Computed values

Calculations on a surface Mo atom (bonded to 10 Mo, and to O of the adsorbate; 0.1 Å above the adsorbate-free surface's top heavy atom; one of 2 alike) beside intact adsorbed HCHO on bare Mo(110) (coverage 0.89 per nm²) with r²SCAN ΔSCF on r²SCAN+rVV10 geometries yield a BE(Mo 3d5/2) relative to the Fermi edge with single-line experimental calibration of 227.86 eV, a XPS chemical shift of Mo 3d5/2 from the substrate component of -0.03 eV, an initial-state term of ΔEB(Mo 3d5/2) relative to the substrate line of 0.12 eV and a core-hole screening contribution to the Mo 3d5/2 BE shift relative to the substrate signal of -0.15 eV.